According to MACE-MPA-0 (machine-learned potential), ZrGe3Si2N8 (Pm) has a shear modulus (Hill average) of 41.79 GPa, a Young's modulus (Hill average) of 115.0 GPa, a Poisson's ratio (Hill average) of 0.375, a longitudinal speed of sound in a polycrystal of 6.873 km/s, a transverse speed of sound in a polycrystal of 3.070 km/s and an elastic Debye temperature of 441.2 K.